Computed values

crystal; symmetry; system; theory; remark; DOS within ~0.4 eV of EF [states/eV per atom]
Al6Fe; Cmcm, #63; Sn_{Fe}, 16.7% Sn doping; r2SCAN; -; 0.392
A15 V3Ge; Pm-3n, #223; Mo_{V}, 4.17% Mo doping; r2SCAN; -; 1.149
Ti5Si; R32; neutral Si vacancy, 24-atom cell; r2SCAN-L; -; 1.095
Ba3Pd4Zn4; I-42m; In substituting for Zn, 1 in 12; AM05; -; 0.536
ordered Ta0.5Nb0.5Ru2Co; P4/mmm, #123; Nb_{Ta}^{0}, 32-atom supercell; r2SCAN+SOC; -; 1.009
ZnCu3Ni4; I4/mmm, #139; In_{Zn}, 1 out of 4; r2SCAN; -; 1.105
Ni2PdCoSi4; Pm, #6; -; PBEsol; -; 0.288
Ta4BaLi3O12; Im-3, #204; V_{Li}^{0}, 40-atom supercell; HSE06; doubtful: the average over energy may be far from the value at the Fermi level itself, and can even change the other way; 0.097
MoTiS2Se2; P3m1, #156; F_{i}^{0}, 24-atom supercell; EV93; doubtful: the cell, or its vacuum, may be too small for this result; 0.216
Ti5Si3; P63/mcm, #193; Re_{Si}, 1 out of 12; r2SCAN-L; -; 0.787
Ga3NiLa; I4mm, #107; Ba_{La}, 1 out of 5; BEEF-vdW; -; 0.549
CuCaAs; P-6m2, #187; V_{As}^{0}, 24-atom supercell; PBEsol; -; 0.300
Ir4YMg; F-43m, #216; -; OFR2; -; 0.802
WCo2Ni; P4/mmm; Ag substituting for Ni, 1 in 8; PBEsol; doubtful: the average over energy may be far from the value at the Fermi level itself, and can even change the other way; 0.913
YHf5N6; C2/m; -; PBEsol; -; 0.299
Nb4Ta2Si5; C2/c, #15; -; SG4; -; 0.509